First-principles data

With SevenNet-l3i5 (machine-learned potential), we obtain for VMo₃Ga₂C₂ (space group P3m1) a heat of formation of -0.27 eV per atom.